DFT results

At the r²SCAN level, KHP2O6 [C2, No. 5] shows an electronic permittivity by r2SCAN of 2.24.
At the r²SCAN level, MoN [P-6m2, No. 187] (spin polarisation off) shows a formation energy of -0.48 eV/atom. As measured, MoN (phase not stated) has a formation enthalpy of -17 kcal/mol.
According to r²SCAN, CuEu2LiN2 [P42/mnm, No. 136] has a largest atomic moment of 6.57 μB, a magnetisation of 1.67 T, a size of the spin polarisation at Fermi level of 91 % and a lead of parallel spins over the best other order of 28 meV per magnetic atom.
According to r2SCAN+rVV10, AuBiTe [C2/c, No. 15] has a volume of 28.4 Å³/atom.
According to HSE06, RbLiN2O6 [Cm, No. 8] has a calculated least direct gap of 4.69 eV.
At the r2SCAN+rVV10 level, Cs2GeBr6 [Fm-3m, No. 225] shows a density of 4.53 g/cm³, an energy above competing phases of -20 meV/atom and a cohesive energy of 2.92 eV/atom.
At the r²SCAN level, AgRbO2 [Cmcm, No. 63] shows a density of 4.42 g/cm³, an energy above competing phases of -38 meV/atom and a cohesive energy of 3.08 eV/atom.
At the PBE level, TlPd2Ca [P63/mmc, No. 194] shows a volume of 21.3 Å³/atom.
At the r²SCAN level, BaYFe2O5 [Pmma] shows a net magnetic moment of 0.00 μB/atom.
At the r²SCAN level, Cr2GaAsO8 [Imm2, No. 44] shows a lead of parallel spins over the best other order of 24.6 meV per magnetic atom.
At the r²SCAN level, IrCoGdSi2 [I-4m2, No. 119] shows a formation energy of -0.94 eV/atom.
At the r²SCAN level, Na2Cd(CO3)2 [R-3] shows a volume of 11.5 Å³/atom.
According to optB86b-vdW, LuTlF4 [Pmc21, No. 26] has a volume of 15.6 Å³/atom.
According to r2SCAN+U, FeLi2SiO4 [P21, No. 4] has a density of 3.21 g/cm³ and an energy above competing phases of 26 meV/atom.
According to r²SCAN, AuNaO2 [C2/m, No. 12] has a volume of 13.3 Å³/atom.
At the r2SCAN+D4 level, GaBr3 [P21/c, No. 14] shows a net magnetic moment of 0.00 μB/atom.
At the r²SCAN level, Fe3Sb2 [P-6m2, No. 187] shows a net magnetic moment of 1.51 μB/atom.
At the r²SCAN level, WTaNaO6 [I4/mmm, No. 139] shows a calculated band gap of 1.76 eV.
According to r²SCAN, OsAgF6 [P42/mcm, No. 132] (remark: the magnetic order is undecided) has a net magnetic moment of 0.38 μB/atom.
At the r²SCAN level, TlOs2O8P [I4/mmm, No. 139] shows a net magnetic moment of 0.00 μB/atom.
At the r2SCAN+U level, Cr2V7O10 [P-1] shows a calculated least direct gap of 0.97 eV.
At the HSE06 level, AuTeCl7 [P-1, No. 2] shows a calculated least direct gap of 2.83 eV.
According to r²SCAN, Al3Cu2CoHf3 [P-62m, No. 189] has a volume of 15.8 Å³/atom.
According to PBEsol, at 300 K with vibrations, Li2RhCdIn [R-3m] has a volume at 300 K with vibrations by PBEsol of 16.70 Å³ per atom.
According to r²SCAN, AlNbZrC [P-3m1, No. 164] has a bulk modulus of 153 GPa.
At the r2SCAN+U level, TcMnLa2O6 [R-3, No. 148] shows a density of 6.76 g/cm³ and an energy above competing phases of -22 meV/atom.
According to r²SCAN, InRh2Np2 [P4/mbm, No. 127] has a density of 12.32 g/cm³, an energy above competing phases of -112 meV/atom, a cohesive energy of 5.09 eV/atom and a states at Fermi level of 0.76 per eV per atom.
According to r2SCAN+U fit to orders, Monte Carlo, K3Cr4F12 [P1] (transition: Curie) has a Curie temperature by the fit to orders of 191 K.
According to PBE, AlTi5Y2Ge2 [I4/mmm, No. 139] has a calculated band gap of 0.00 eV.
According to HSE06, Cu2PbSrO4 [I4mm, No. 107] has a calculated least direct gap of 1.63 eV.
At the HSE06 level, C5H3NI2 [Fmm2] shows a calculated band gap of 3.95 eV.
According to HSE06, TlTbTe4 [P4/nbm] (remark: 4f levels left out) has a calculated least direct gap of 1.61 eV.